Simulation summary

the product complex of the gas-phase protolysis Hf(CH3O)4 + HI → Hf(CH3O)3I + CH3OH, singlet | ωB97X-D3(BJ) | distance between the Hf and O atoms whose bond is broken in the reaction 2.32 Å | bond order (Mayer) of the Hf–O bond broken on going from reactants to products 0.31 | distance between the H and I atoms whose bond is broken in the reaction 2.86 Å | bond order (Mayer) of the H–I bond broken on going from reactants to products 0.03 | Hf-I bond distance (bond that forms during the reaction) 2.80 Å | Mayer bond order of the Hf–I bond formed in the reaction 0.78
first transition state in the aqueous cleavage of the Hf-O bond of HfF3-OSi(OH)3 (a cluster model of a silicate of Hf) by HF, 3 further explicit waters, etchant at 1 mol/L, a path on which the metal first binds the new group; at this point: Hf-F forms and H transfer | B3LYP-D4/C-PCM | Hf–O(leaving group) distance 2.037 Å | magnitude of the unstable-mode frequency 91 cm-1 | length of the forming Hf–F bond 2.807 Å | ∠(forming bond, bond to LG) 70 °